We ran WC on Ba2SrMoO6 (space group Fm-3m) and found that its ΔE_f is -2.66 eV atom⁻¹.

When In2MgS4 (space group I-42m) is calculated with PET-OMat-S+D3(BJ) (machine-learned potential), the ΔE_f is -0.90 eV atom⁻¹.

We ran PET-OMat-S (machine-learned potential) on Zn3Au2Nb (space group P4/mmm) (remark: without LO-TO splitting) and found that its highest-frequency Γ mode without LO–TO splitting is 204 cm⁻¹.

When Al3P2As (space group Pmn2_1) is calculated with DFT-HSE06, the calculated direct gap E_g,dir is 2.001 eV.